Pb5Sn2Te7 (Immm) was studied in SOGGA (remark: doubtful: it includes the strain energy of another functional's geometry), where its formation energy equals -0.31 eV per atom.
Within r2SCAN, orthorhombic ordered Ba1.5Sr0.5SiO4 (#38) is found to have a formation energy of -2.97 eV per atom.